Calculations on CGe6Si5 [P3m1] (P = 5 GPa) with PBEsol yield a lattice parameter a of 3.729 Å, a unit-cell edge length c of 18.69 Å, a D_calc of 4.340 g/cm3, a nearest-neighbor distance averaged over all atoms of 2.260 Å, a shortest Si–neighbor distance in the first coordination shell of 2.199 Å and a maximum distance from Si to its first-shell neighbors of 2.369 Å.

With r2SCAN, we obtain for HfN5Nb2TaZr [Imm2] a lattice parameter a of 3.142 Å, a unit-cell parameter b of 4.429 Å, a unit-cell edge length c of 16.03 Å, a D_calc of 10.52 g/cm3, a nearest-neighbor distance averaged over all atoms of 2.202 Å and a shortest N–neighbor distance in the first coordination shell of 2.177 Å.